- carbon dioxide (CO₂) [Pbcn, orthorhombic]: HSE06+D3 calculated minimum vertical band gap 8.350 eV